DFT results

Task: estimate the r²SCAN result for CsRbGa2TaO5(AsO4) in P212121.
Answer: net spin moment 0.00 Bohr magnetons per atom

Task: estimate the r²SCAN result for Sc4CON2 in R-3m.
Answer: net spin moment 0.00 Bohr magnetons per atom

Q: What does HSE give for Cu2ZnSnO4 in C2/m?
A: The net spin moment is 0.00 Bohr magnetons per atom.

Q: What does r2SCAN+rVV10 give for TlBiSe2 in P4/mmm?
A: The net spin moment is 0.00 Bohr magnetons per atom.

Task: estimate the r2SCAN+D3 result for Ta3SeS8 in P21/m.
Answer: net spin moment 0.00 Bohr magnetons per atom

Q: What does r2SCAN+rVV10 give for AgMg2ScS4 in I4/mmm?
A: The net spin moment is 0.00 Bohr magnetons per atom.

Q: What does r²SCAN give for SrCoAl4 in Pmma?
A: The net spin moment is 0.00 Bohr magnetons per atom.

Task: estimate the r2SCAN+rVV10 result for LiGa2AsSe2 in I-4m2.
Answer: net spin moment 0.00 Bohr magnetons per atom

Task: estimate the r²SCAN result for Mg3Pt3Ge4 in Im-3m.
Answer: net spin moment 0.00 Bohr magnetons per atom

Q: What does r2SCAN+U give for FeB2P3O12 in C2?
A: The net spin moment is 0.00 Bohr magnetons per atom.

Task: estimate the r2SCAN+U result for MnTiGeO5 in Pnma.
Answer: net spin moment 0.00 Bohr magnetons per atom

Task: estimate the MS2 result for Sn2OIF in Cccm.
Answer: net spin moment 0.00 Bohr magnetons per atom

Task: estimate the r2SCAN+rVV10 result for Li3Zr2TiRh3Sn2Ge in P4/nmm.
Answer: net spin moment 0.00 Bohr magnetons per atom

Q: What does r²SCAN give for Zn3TiVN5 in P21?
A: The net spin moment is 0.00 Bohr magnetons per atom.

Task: estimate the r²SCAN result for ScNbB4 in Immm.
Answer: net spin moment 0.00 Bohr magnetons per atom

Task: estimate the r²SCAN result for La6Ni6P16S in R3m.
Answer: net spin moment 0.00 Bohr magnetons per atom

Task: estimate the HSE result for InMoO3 in R-3.
Answer: net spin moment 0.00 Bohr magnetons per atom

Q: What does r²SCAN give for AcHO in F-43m?
A: The net spin moment is 0.00 Bohr magnetons per atom.

Q: What does r²SCAN give for Ni2GaGe in Pmm2?
A: The net spin moment is 0.00 Bohr magnetons per atom.

Q: What does HSE give for TlAg2RhO4 in P-31m?
A: The net spin moment is 0.00 Bohr magnetons per atom.

Q: What does r²SCAN give for Cu6Cd3Sb4Se12 in R3?
A: The net spin moment is 0.00 Bohr magnetons per atom.

Task: estimate the r2SCAN+rVV10 result for K2CuInSb2 in Ibam.
Answer: net spin moment 0.00 Bohr magnetons per atom

Q: What does r²SCAN give for HfNb4Cu2 in I4mm?
A: The net spin moment is 0.00 Bohr magnetons per atom.

Q: What does r2SCAN+rVV10 give for t-Na3PS4?
A: The net spin moment is 0.00 Bohr magnetons per atom.

Q: What does r²SCAN give for tetragonal Mn2B?
A: The net spin moment is 0.02 Bohr magnetons per atom.

Task: estimate the r²SCAN result for CaCd2P2 in P-3m1.
Answer: net spin moment 0.00 Bohr magnetons per atom

Q: What does r²SCAN give for K2AuP in Cmcm?
A: The net spin moment is 0.00 Bohr magnetons per atom.

Q: What does r²SCAN give for MgCdZn2Sb4 in P21?
A: The net spin moment is 0.00 Bohr magnetons per atom.

Q: What does r²SCAN give for MgPtO3 in C2/m?
A: The net spin moment is 0.00 Bohr magnetons per atom.

Task: estimate the vdW-DF3-opt2 result for HfTe5 in Cmcm.
Answer: net spin moment 0.00 Bohr magnetons per atom

Task: estimate the r²SCAN result for Hf2Ta2O9 in Amm2.
Answer: net spin moment 0.00 Bohr magnetons per atom

Q: What does r2SCAN+rVV10 give for Ca3Sb2 in P213?
A: The net spin moment is 0.00 Bohr magnetons per atom.